Compound; Theory; Remark; Result
C2/c MgGeO3(010) on Cc BiScO3(010); r2SCAN+rVV10 with HSE06 band edges; -; "valence offset (film less substrate) -0.25 eV; conduction offset (film less substrate) 0.82 eV"
orthorhombic iron diselenide (001) grown on tetragonal niobium dioxide (100); r2SCAN+rVV10 with HSE06 band edges; -; "valence offset (film less substrate) 0.42 eV; conduction offset (film less substrate) 0.46 eV"
Pnma Bi2S3(100) on Pa-3 PtP2(110); r2SCAN+rVV10 with HSE06 band edges; this method missed its lab check; "valence offset (film less substrate) -0.36 eV; conduction offset (film less substrate) -0.61 eV"
tetragonal copper aluminum diselenide (101) grown on tetragonal zinc tin phosphide (101), lattice match 2; r2SCAN+rVV10 with dielectric-dependent hybrid r2SCAN band edges; this method missed its lab check; "valence offset (film less substrate) -0.57 eV; conduction offset (film less substrate) 0.21 eV"
cubic carbon(111) grown on trigonal CaCd2As2(0001); r2SCAN+rVV10 with HSE06 band edges; -; "valence offset (film less substrate) -0.22 eV; conduction offset (film less substrate) 4.18 eV"
Fm-3m PbTe(100) on Fm-3m ScN(100); r2SCAN+rVV10 with HSE06 band edges; this method missed its lab check; "valence offset (film less substrate) -0.22 eV; conduction offset (film less substrate) -0.94 eV"
hexagonal boron nitride (0001) grown on rhombohedral bismuth telluride (0001); r2SCAN+rVV10 with HSE06 band edges; -; "valence offset (film less substrate) -1.68 eV; conduction offset (film less substrate) 3.74 eV"
I-42d CuGaS2(101) on I-42d ZnGeP2(101), fit 2; r2SCAN+rVV10 with HSE06 band edges; this method missed its lab check; "valence offset (film less substrate) -0.54 eV; conduction offset (film less substrate) -0.22 eV"
P4/nmm Bi2OS2(001) on P42/nmc ZrO2(001); r2SCAN+rVV10 with HSE06 band edges; -; "valence offset (film less substrate) 3.23 eV; conduction offset (film less substrate) -1.80 eV"
tetragonal AlInP2(001) [zincblende (100)] grown on tetragonal zinc germanium arsenide (100), lattice match 3; r2SCAN+rVV10; not checked against measurements; "valence offset (film less substrate) -0.69 eV; conduction offset (film less substrate) 0.51 eV"
tetragonal zinc tin phosphide (100) grown on tetragonal AlInAs2(001) [zincblende (100)], lattice match 3; r2SCAN+rVV10 with HSE06 band edges; not checked against measurements; valence offset (film less substrate) -0.08 eV
Fm-3m Na2Se(111) on Pm-3m KMgH3(100); r2SCAN+rVV10 with HSE06 band edges; this method missed its lab check; valence offset (film less substrate) 0.24 eV
P213 OsSi(100) on P-4m2 HgCdTe2(001) [zincblende (100)]; r2SCAN+rVV10 with HSE06 band edges; this method missed its lab check; valence offset (film less substrate) 0.30 eV
trigonal CaMg2Sb2(0001) grown on hexagonal potassium bismuthide (0001); r2SCAN+rVV10 with HSE06 band edges; this method missed its lab check; valence offset (film less substrate) -0.39 eV
tetragonal barium trisulfide (100) grown on hexagonal indium nitride (0001)A; r2SCAN+rVV10 with HSE06 band edges; -; "valence offset (film less substrate) -0.23 eV; conduction offset (film less substrate) 1.54 eV"
Pnnm FeSe2(101) on I-42d CuAlSe2(101); r2SCAN+rVV10 with HSE06 band edges; -; "valence offset (film less substrate) 0.22 eV; conduction offset (film less substrate) -0.54 eV"
P4/nmm Bi2OS2(001) on F-43m InSb(110); r2SCAN+rVV10 with HSE06 band edges; -; "valence offset (film less substrate) -0.76 eV; conduction offset (film less substrate) -0.16 eV"
tetragonal zinc silicon arsenide (110) grown on cubic SiGe(110); r2SCAN+rVV10 with dielectric-dependent hybrid r2SCAN band edges; not checked against measurements; "valence offset (film less substrate) -0.51 eV; conduction offset (film less substrate) 0.24 eV"
cubic carbon(100) grown on orthorhombic strontium stannate (010); r2SCAN+rVV10 with HSE06 band edges; -; "valence offset (film less substrate) 1.50 eV; conduction offset (film less substrate) 3.23 eV"
orthorhombic Sr3As4(110) grown on tetragonal PZT 50/50 (110) [perovskite (100)]; r2SCAN+rVV10 with HSE06 band edges; -; "valence offset (film less substrate) 2.26 eV; conduction offset (film less substrate) 0.27 eV"
cubic boron phosphide (110) grown on orthorhombic tin monosulfide (100); r2SCAN+rVV10 with HSE06 band edges; this method missed its lab check; valence offset (film less substrate) 0.01 eV
rhombohedral GST124(0001) grown on rhombohedral boron(10-11); r2SCAN+rVV10 with HSE06 band edges; this method missed its lab check; "valence offset (film less substrate) -0.09 eV; conduction offset (film less substrate) -2.02 eV"
rhombohedral Ba3Nb2O8(0001) grown on rhombohedral aluminum carbide (0001); r2SCAN+rVV10 with HSE06 band edges; -; "valence offset (film less substrate) -3.47 eV; conduction offset (film less substrate) 0.58 eV"
I-42d ZnSnAs2(100) on F-43m GaSb(100), fit 2; r2SCAN+rVV10 with dielectric-dependent hybrid r2SCAN band edges; not checked against measurements; valence offset (film less substrate) -0.37 eV